When a full inhibitor layer of phenol (bound by phenol → C6H5O* + H*, opening a bond of the surface) on NH$_2$/NH-terminated amorphous Si$_3$N$_4$ (4.3 NH$_2$/nm², 4.3 NH/nm²) (1.16 nm² cell, 1.7 molecules per nm²) is calculated with rev-vdW-DF2//r2SCAN+rVV10 (remark: r2SCAN+rVV10 missed its lab check on layers' densities and losses; one patch of a glass that a learned potential made; sensitive to the site; the slab has a lower form), the mean energy of reaction per molecule is -1.63 eV and the reaction energy for reinstating the most weakly bound molecule in the layer is -1.65 eV.
When P in place of one Mo atom 1.4 Å below the Mo(100) surface is calculated with rev-vdW-DF2, the perpendicular height of phosphorus measured from the outermost atoms of the clean surface is -1.84 Å, the deviation of the phosphorus atom from the regular lattice position is 0.40 Å, the P–Mo nearest-neighbour distance is 2.43 Å, the net Bader charge of P is -0.81 e and the largest shift in a host atom's position is 0.56 Å.
When H2O adsorbed on a full inhibitor layer of butylphosphonic acid (bound by BuPO3H2 + OH* → PC4H10O3* + H2O; 3.4 per nm²) on amorphous TiO$_2$ film surface with an areal OH density of 4.1/nm² (1.46 nm² cell, gas at 10 Pa) is calculated with transition-state theory on ωB97M-V//r2SCAN+rVV10 (remark: r2SCAN+rVV10 missed its lab check on layers' densities and losses; one patch of a glass that a learned potential made), the log10 of the equilibrium fractional coverage by the intact molecule at 250 °C, ignoring reactions is -6.5.
When the isolated neutral Ne–Mn diatomic system (lowest electronic state found, classical scattering by the repulsive part of the potential, Mn striking Ne at rest, by laboratory energy) is calculated with scalar-relativistic r2SCAN (remark: not checked against measurements), the nuclear stopping cross section at 372 eV is 377 eV Å², the nuclear stopping cross section at 1117 eV is 604 eV Å², the nuclear stopping cross section at 3722 eV is 960 eV Å² and the nuclear stopping cross section at 11167 eV is 1300 eV Å².